Y2SiSe (space group #166), (10-10) slab, thickness t = 3.5 Å; r2SCAN+D3(BJ); surface energy 1.51 J/m2